First-principles data

W2AlInS8 (C2/m) (C2/m order with 100% unlike pairs) was studied in r²SCAN, where its conduction-band effective mass equals 0.74 mₑ.
pyrochlore-type Zr2La2O7 (ε_biax = -2% in the (001) plane) was studied in GGA-PBEsol, where its conduction-band effective mass equals 0.94 mₑ.
As measured, unstrained InS (orthorhombic, Pnnm) has an electron mass of 0.4 m_e. InS (Pnnm) (+1.5% uniaxial strain along [001], other dimensions held) was studied in PBEsol+D3(BJ) (remark: doubtful: a control may not isolate what it is meant to, or may not be quite as described), where its conduction-band effective mass equals 0.37 mₑ.
monoclinic Cd2SrK2Te4 (C2/m) (ε_biax = -2.4% in the (010) plane) was studied in GGA-PBEsol, where its conduction-band effective mass equals 0.18 mₑ.
monoclinic B4SbAsP2 (Pm) (shear strain of +4.5% between the [010] and [001] directions) was studied in TASK, where its conduction-band effective mass equals 0.29 mₑ.
trigonal InSbSSe2 (P3m1) was studied in rev-vdW-DF2, where its conduction-band effective mass equals 0.15 mₑ.
AgScSe2 (Ama2) was studied in GGA-PBEsol, where its conduction-band effective mass equals 3.28 mₑ.
Within r²SCAN, trigonal Mo2InCsO8 (P-3m1) (-2.4% uniaxial strain parallel to [11-20]) (remark: doubtful) is found to have a conduction-band effective mass of 2.23 mₑ.
MgZn3S4 (P-43m) was studied in TASK, where its conduction-band effective mass equals 0.26 mₑ.
Within GGA-PBEsol, tetragonal Li2BaGeS4 (P-42c) is found to have a conduction-band effective mass of 0.37 mₑ.
orthorhombic CH3Cl3Sn (Pnma) (shear strain of +2.4% between the [001] and [010] directions) was studied in rVV10, where its conduction-band effective mass equals 0.67 mₑ.
Within LDA, Sn2S3Se (P-1) (-3.6% biaxial strain in the (001) plane) (remark: doubtful: the gap is so narrow that the bands may be inverted) is found to have a conduction-band effective mass of 0.33 mₑ.